Computed values

An inhibitor layer of FC6H4NH2 (bound by FC6H4NH2 + OH* → C6H5NF* + H2O) on amorphous HfO₂ film surface with an areal OH density of 6.7/nm² (1.19 nm² supercell) was studied in HSE06-D3(BJ)//r²SCAN+rVV10 (remark: r2SCAN+rVV10 missed its lab check on layers' densities and losses; one patch of a glass that a learned potential made), where its saturation packing density, limited by available sites or by a loss of over 0.5 eV in energy gain relative to the first molecule equals 3.3 molecules per nm².